First-principles data

FeOCl (Pca21)
functional: r2SCAN+U
calculated direct band gap: 2.49 eV